Q: What does MS1 give for FrRbK2Br3Cl in Pm, No. 6?
A: The enthalpy of mixing ΔH_mix from the P2/m end members FrRbK2Cl4 and FrRbK2Br4 is 1.709 meV per atom.